The etch step (*N)(*O)2Si(NH2) + H2O(g) → (*O)2Si(NH2)(OH) + *NH (H2O breaking the Si-N back bond) on Si2N2O (amorphous, surface groups per nm²: 1.7 NH2, 3.4 OH, 3.4 NH) (fourfold-coordinated Si, initially 1.63/1.64 Å from its O neighbors and 1.71/1.72 Å from its N neighbors, 1.72 Å bond dissociates, 1.18 nm² simulation cell) was studied in HSE06-D3(BJ)//r2SCAN+rVV10 (remark: its edge-sharing tetrahedra may be unusually reactive; one patch of a glass that a learned potential made; one site of one small amorphous model; the surface is metastable, as it has a lower form), where its calculated gap of the thin slab with its surface states (with the products adsorbed) equals 4.80 eV.
Within HSE06, an O vacancy near the interface of HfO2/SiO2 on Si(110) (0.8 Å into the amorphous SiO2 from interface 1, the upper (110) face of Si against SiO2, at a site bonded to 2 Si, Fermi level at the VBM of Si, against O2 molecules) (remark: one site in one model; not checked against measurements) is found to have a formation energy (charge +2) of 4.92 eV, a formation energy (charge +1) of 4.85 eV and a formation energy (charge 0) of 4.96 eV.
wurtzite GaN co-doped with Mg (16.7% of cation sites) and Sn (16.7% of cation sites) (0 GPa, one Ga32Mg8Sn8N48 quasirandom supercell, spatially uniform +P to −P switching through P6_3/mmc) was studied in r2SCAN (remark: the same calculation in r2SCAN+rVV10 missed its lab check; real films switch at far lower fields), where its intrinsic coercive field from the path's steepest slope (forward) equals 33.0 MV/cm and its intrinsic coercive field from the path's steepest slope (backward) equals 32.6 MV/cm.
Within binary-encounter-Bethe (BEB) theory on G0W0 levels//ωB97X-D3(BJ), gaseous NbPhF4 (name: tetrafluoro(phenyl)niobium) (remark: not checked against measurements) is found to have an electron-impact ionization rate coefficient (Maxwellian electrons, kT = 2 eV) of 3.8e-16 m³/s, an electron-impact ionization rate coefficient (Maxwellian electrons, kT = 3 eV) of 3.3e-15 m³/s, an electron-impact ionization rate coefficient (Maxwellian electrons, kT = 5 eV) of 2.3e-14 m³/s and an electron-impact ionization rate coefficient (Maxwellian electrons, kT = 10 eV) of 1.3e-13 m³/s.
Sr on Ga's site in GaAl3P4 (P-43m) (an ordered alloy) was studied in HSE06, where its distance from the Sr atom to its nearest neighbour, P (charge +1) equals 2.82 Å, its displacement of the Sr atom from the lattice site (charge +1) equals 0.48 Å, its distance from the Sr atom to its nearest neighbour, P (charge 0) equals 2.80 Å, its displacement of the Sr atom from the lattice site (charge 0) equals 0.37 Å, its distance from the Sr atom to its nearest neighbour, P (charge -1) equals 2.77 Å and its displacement of the Sr atom from the lattice site (charge -1) equals 0.08 Å.
Vacancy-mediated migration of Bi in MoC (P-6m2) (at a C lattice site with a paired C vacancy, rich limits bounded by the pure elements or by spontaneously forming vacancies, no competing compounds included) was studied in r2SCAN (remark: this method missed its lab check; diffusion in real samples may be far faster), where its activation energy of diffusion with equilibrium vacancies (Mo-rich) equals 4.96 eV and its activation energy of diffusion with equilibrium vacancies (C-rich) equals 5.39 eV.
Within DD-r2SCAN, a Ge(La) center in hexagonal La2O3 (M_tot = 1 μ_B at q = 0, M_tot = 0 μ_B at q = -1, metastable state at q = -1) (remark: one charge is never the lowest (negative U); one vibration describes it poorly; such values missed their lab check) is found to have a Huang Rhys factor (charge 0, from the geometry of charge -1) of 45, an effective phonon energy (charge 0, along the 0/-1 configuration coordinate) of 37 meV, a Huang Rhys factor (charge -1, from the geometry of charge 0) of 73, an effective phonon energy (charge -1, along the 0/-1 configuration coordinate) of 22 meV and an emission width at 0 K (electron capture at charge 0) of 0.48 eV.
Within HISS, an O vacancy with added NH near the interface of amorphous HfO2 on amorphous SiO2 (0.3 Å into the amorphous HfO2 from interface 1) (remark: one site in one model; includes a wider rearrangement of the stack; not checked against measurements) is found to have a binding energy (positive if bound) relative to a free NH radical (Fermi level at the CBM of amorphous HfO2) of 8.26 eV.
Within HISS, Zr on Si's site next to interstitial O in α-quartz SiO2 (P3221) (net spin 2 μB at charge +2 and 1 μB at charge +1) (remark: it has rearranged away from the named sites; this method missed its lab check) is found to have a transition level above valence band (+2/+1) of 1.47 eV and a transition level below conduction band (+2/+1) of 7.50 eV.
The C(P)–V(P) pair in ZB InP (charge +1, spin 1/2, about Cs symmetry, nucleus: In with 4 P at 2.55 to 2.58 Å, 4.1 Å from the atom with the most spin) was studied in HSE06 (remark: this charge is never the stable one; the isotropic part lacks core polarization), where its principal ¹¹⁵In hyperfine value (smallest in size) equals 39.4 MHz, its principal ¹¹⁵In hyperfine value (middle in size) equals 40.3 MHz and its principal ¹¹⁵In hyperfine value (largest in size) equals 52.0 MHz.
Within G0W0@ωB97X-D3(BJ)//ωB97X-D3(BJ), gaseous SiMe2(OEt) (name: ethoxodimethylsilicon) (remark: not checked against measurements) is found to have a binding energy of occupied level 7 (counted from the highest, with levels of like energy grouped) of 13.3 eV, a binding energy of occupied level 8 (counted from the highest, with levels of like energy grouped) of 13.5 eV, a binding energy of occupied level 9 (counted from the highest, with levels of like energy grouped) of 13.8 eV, a binding energy of occupied level 10 (counted from the highest, with levels of like energy grouped) of 14.0 eV, a binding energy of occupied level 11 (counted from the highest, with levels of like energy grouped) of 14.4 eV and a binding energy of occupied level 12 (counted from the highest, with levels of like energy grouped) of 14.6 eV.
Within r2SCAN, B on Si's site next to Bi on Si's site in diamond cubic Si (Fd-3m) (in its lowest form at each charge) is found to have a relaxation volume (charge 0) of -1.2 Å³, a slope of the formation energy with tensile biaxial strain in the (001) plane (charge 0) of 9 meV/%, a slope of the formation energy with tensile strain under uniaxial stress along [110] (charge 0, minimum over orientations) of -3 meV/% and a slope of the formation energy with tensile strain under uniaxial stress along [110] (charge 0, maximum over orientations) of 12 meV/%.